Formula & System & Functional & Remark & Result \\
\hline
the reaction SiBr3N(CH3)2* → SiBr2N(CH3)2* + Br* on Mo/Si-terminated tetragonal MoSi2(110) & - & RPBE//rev-vdW-DF2 & not checked against measurements; an adsorbate has partly split & reaction energy with each species adsorbed separately -0.38 eV \\
Rh(100) surface reaction step Al(CH3)3(s) + RhCl(PF3)2(s) → Al(CH3)3Cl(s) + Rh(PF3)2(s), with (s) denoting an adsorbed surface species & - & optB88-vdW//rev-vdW-DF2 & this method puts whole depositions too far uphill; a bond is so stretched that an adsorbate may be little more than its pieces; a ligand is bound by another atom than usual & reaction energy with each species adsorbed separately 0.93 eV \\
bare Si(100), with buckled dimers (p(2×2)) & reaction Si2Cl6 → SiCl3* + SiCl3* (dissociative adsorption; SiCl3 = trichlorosilyl), 1.18 nm² cell & HSE06-D3(BJ)//r2SCAN+rVV10 & not checked against measurements & ΔE$_{rxn}$ (separated reactants → product) -3.23 eV; ΔE$_{rxn}$ relative to the separated reactants, best site found -3.33 eV \\
splitting of surface-bound CH$_3$CH$_2$OH into surface-bound CH$_3$CHOH and H on the iridium (111) surface already carrying 1.9 cyclopentadienyl ligands per square nanometer & 1.61 nm² surface supercell & r2SCAN+rVV10//rev-vdW-DF2 & not checked against measurements; the layer has a lower arrangement that the search missed & reaction energy with each species adsorbed separately -0.33 eV \\
amorphous SiBCN containing 8 atomic percent hydrogen (modeled as Si$_{28}$B$_{24}$N$_{54}$C$_8$H$_{10}$) & reaction B-N + CH3OH → B-OCH3 + H-N of one molecule with one B-N bond, breaking one 1.47 Å bond picked to give a low-energy product, where the target B has 3 bonds to N and the outgoing N has 3 to B, the breaking one meeting the others at 96° and 118° & rev-vdW-DF2 on r2SCAN+rVV10 geometries & the same calculation in r2SCAN+rVV10 missed its lab check on reaction energies; the glass is a bond-switching model; this glass's gap and easiest reactions may be those of defects; the molecule splits at another bond first; the attacked bond doesn't fully break & reaction energy relative to the gas-phase molecule and the pristine glass (negative = exothermic) -2.42 eV \\
Ge(110), with one H on each top Ge atom & etch step (*Ge)(*GeH)2Ge• + ClF3(g) → (*Ge)(*GeH)2GeF + ClF2(g) (the dangling bond taking F from ClF3), 1.36 nm² cell & HSE06-D3(BJ)//r2SCAN+rVV10 with a ωB97M-V cluster correction & not checked against measurements; a structure isn't fully relaxed; other bonds change too & E(separated products) − E(separated reactants) -2.79 eV; desorption energy of the gas-phase product 2.46 eV \\
amorphous Si$_2$N$_2$O surface with 1.7 NH$_2$/nm², 3.4 OH/nm² and 3.4 NH/nm² & etch step (*O)SiF3 + HCl(g) → *OH + SiClF3(g) (HCl breaking the last Si-O back bond; once the site has reacted with 2 HF; the site also has a dative bond to *NH2), at the Si coordinated before reaction to three F (1.64, 1.64, 1.67 Å), one N (1.75 Å) and one O (1.77 Å), the 1.77 Å bond breaking, 1.18 nm² cell & HSE06-D3(BJ)//r2SCAN+rVV10 & not checked against measurements; one patch of a glass that a learned potential made; one site of one small amorphous model; the reference surface relaxed to a lower form; the surface is metastable, as it has a lower form & ΔE$_{rxn}$ (separated reactants → separated products, best site found) 0.18 eV \\
Cl loss from SiCl$_3$N(C(CH$_3$)(NCH$_3$))(CH$_3$)* to give SiCl$_2$N(C(CH$_3$)(NCH$_3$))(CH$_3$)* + Cl* on the Co/Si-terminated (110) facet of CoSi$_2$ & - & optB88-vdW//rev-vdW-DF2 & not checked against measurements; a lower, chelated state may have been missed & reaction energy with each species adsorbed separately -1.35 eV \\
*CH$_3$CH$_2$I → *C$_2$H$_5$ + *I on CH$_2$CHCHCH$_2$*-precovered Ru(0001), 2.0 CH$_2$CHCHCH$_2$* nm⁻² & 1.02 nm² surface supercell & optB88-vdW//rev-vdW-DF2 & not checked against measurements & reaction energy with each species adsorbed separately -1.59 eV \\
reaction MoH2Cp2* + O* → MoH2(Cp)* + cyclo[CH(O)CHCHCHCH]* on Mo(110) & - & optB88-vdW//rev-vdW-DF2 & this method puts whole depositions too far uphill; an adsorbate's ring lies on the surface, and has nearly left its metal & reaction energy with each species adsorbed separately 1.26 eV \\
surface step Al(CH$_3$)$_3$(ads) → Al(CH$_3$)$_2$(ads) + CH$_3$(ads) on Al-terminated θ-CuAl$_2$(001) with a preadsorbed hfac coverage of 2.2 nm⁻² & 1.83 nm² cell, hfac: hexafluoroacetylacetonate & RPBE//rev-vdW-DF2 & this method puts whole depositions too far uphill; the layer rearranges into a lower form than its reference; the surface itself rearranges; the layer has a lower arrangement that the search missed; the search may have missed a lower arrangement of the layer & reaction energy with each species adsorbed separately 0.21 eV \\
step in which adsorbed Ru(CH$_3$)Cl(CO)$_3$ and adsorbed H react to give adsorbed RuCl(CO)$_3$ and adsorbed CH$_4$ on Al/Ru-terminated RuAl(110) & - & r2SCAN+rVV10//rev-vdW-DF2 & this method puts whole depositions too far uphill; the slab's lower magnetic state isn't used & reaction energy with each species adsorbed separately 0.21 eV \\
the reaction HCHO* → HCO* + H* on Al-terminated NiAl(100) & - & RPBE//rev-vdW-DF2 & not checked against measurements & reaction energy with each species adsorbed separately -0.22 eV \\
Pt(111) surface reaction cyclo[CH(O)CH$_2$CH$_2$CHCHCH$_2$CH$_2$CH]* → 1,5-cyclooctadiene* + O* & cod: 1,5-cyclooctadiene & rev-vdW-DF2 & not checked against measurements & reaction energy with each species adsorbed separately -0.25 eV \\
hydrogen-free silicon oxycarbide glass with 9 atomic percent carbon (simulated as Si$_{42}$C$_{10}$O$_{64}$) & reaction Si-C + HCl → Si-Cl + H-C of one molecule with one Si-C bond, single typical site, bond length 1.89 Å, target Si coordination: 2 O and 2 C, leaving C coordination: 4 Si, angles to the bond at C: 82°, 112°, 120° & r2SCAN on r2SCAN+rVV10 geometries & the same calculation in r2SCAN+rVV10 missed its lab check on reaction energies; the glass is a bond-switching model & reaction energy relative to the gas-phase molecule and the pristine glass (negative = exothermic) 1.30 eV \\
the reaction TiF4* + H* → TiF3* + HF* on Si/Ti-terminated Ti5Si3(0001) & - & optB88-vdW//rev-vdW-DF2 & this method puts whole depositions too far uphill; the program warned about an electronic state & reaction energy with each species adsorbed separately 2.27 eV \\